{"formula": "V_O with added H near the a-HfO2/a-In2O3 interface", "case": "6.5 Å into the a-In2O3 from interface 1", "xc": "hybrid DFT (HSE06)", "remark": "one site in one model; a lower structure may be missing; the passivant doesn't stay bonded at the defect; a nearby site is lower; a lower state of another sort isn't counted; its depth differs with its charge; not checked against measurements", "binding energy (positive if bound) relative to interstitial H 4.9 Å into the amorphous In2O3 (Fermi level at the VBM of amorphous In2O3) [eV]": -0.03, "binding energy (positive if bound) relative to interstitial H 4.9 Å into the amorphous In2O3 (Fermi level at mid-gap of amorphous In2O3) [eV]": -0.03, "binding energy (positive if bound) relative to interstitial H 4.9 Å into the amorphous In2O3 (Fermi level at the CBM of amorphous In2O3) [eV]": -0.03}